r2SCAN meta-GGA predicts that a Ga atom (bonded to 5 O; 3.80 Å from the defect) at an O vacancy holding one H (charge +1; as H on metal; the missing O was bonded to 1 In and 2 Zn; nearest metals Zn at 1.8 Å, In at 2.2 Å, Zn at 2.3 Å, In at 2.8 Å and Ga at 3.1 Å) in InGaZnO4 (amorphous, quench rate = 270 K/ps) (remark: not checked against measurements; a learned potential made the glass; includes a lasting rearrangement of the glass; without the cell's charged background, about 0.2 eV higher per unit of positive charge; with the core hole its sign may differ) has an initial-state Ga 1s binding-energy shift (relative to its element's mean in the defect-free film) of -0.22 eV and an initial-state Ga 1s binding-energy shift (relative to the same atom without the defect) of -0.11 eV.